Computed values

Q: What does ωB97M-V//r²SCAN+rVV10 give for the reaction [C4H7O2]* + Ru(EtCp)2 → EtCp* + [C4H7O2]Ru(EtCp) (Ru(EtCp)2 = bis(ethylcyclopentadienyl)ruthenium) at a full inhibitor layer of butanoic acid (bound by nPrCOOH + OH* → C4H7O2* + H2O; 0.7 per nm²) on methyl-terminated amorphous SiO2 with residual OH (2.8 Si-CH3 and 1.4 OH per nm²), a model of SiOCH (cell footprint 1.45 nm²) (remark: not checked against measurements; a higher saddle may lie on the way; from a constrained structure, not a true saddle; one patch of a glass that a learned potential made; the slab may have a lower form)?
A: The transition-state energy (relative to the separated reactants) is 2.45 eV and the activation barrier (from the adsorbed state) is 3.24 eV.